First-principles data

1. single adsorbed Ir atom on Ir(111) surface-alloyed with Pb to 25% of the top layer: r2SCAN+rVV10 (remark: this method missed its lab check on metal adatoms; a lower site may have been missed; the added element's arrangement is assumed; one such structure, met by chance) adsorption energy from the free atom, once it has entered or rearranged the surface -8.091 eV
2. isolated Cu adatom at an Bi-alloyed B-type step edge on Cu(111) (Bi in alternate edge sites): r2SCAN+rVV10 (remark: this method missed its lab check on metal adatoms; the added element's arrangement is assumed; one such structure, met by chance) adsorption energy from the free atom, once it has entered or rearranged the surface -4.018 eV